* Ba2Sn3O8 [C2/m, no. 12], (110) slab, 11.4 Å film: GGA-PBEsol theoretical Eg 2.01 eV
* ZnHfN2 [R-3m, no. 166], (10-10) slab, 9.5 Å film: HSE06 hybrid DFT theoretical Eg 0.00 eV
* Nb3ReSe8 [Cm, no. 8], nanosheet, 2 layers: mBEEF (remark: doubtful: a missing or small moment may come from starting with too little spin, or none) theoretical Eg 0.00 eV
* Ti3AsSe3 [P6_3/m, no. 176], (11-20) slab, 9.8 Å film: rMS-RPBEl theoretical Eg 0.00 eV